Computed values

We ran r2SCAN+rVV10 on (001)-oriented polar orthorhombic Hf₀.₅Zr₀.₅O₂ (space group Pca2_1) between short-circuited (110)-oriented molybdenum electrodes (8 cation planes thick, ordered alloy, bcc Mo strained to fit the film, abrupt single-domain model, polarization counted from cubic fluorite, planes counted from the interface that the polarization points away from) (remark: not checked against measurements) and found that its mean cation Bader charge q_Bader in cation plane 7 is 2.66 e and its mean cation Bader charge q_Bader in cation plane 8 is 2.27 e.